1. TaW3Pt2 (Cmmm): HSE06 bulk elastic modulus 305 GPa
2. GeBi2Se2Te2 (No. 166), at 4 GPa: PBEsol calculated band-gap energy 0.00 eV
3. SrCa3Po4 (No. 221): r2SCAN effective mass of electrons 0.36 m_e
4. Zr5S4Se6 (No. 156): r²SCAN+rVV10 calculated band-gap energy 0.62 eV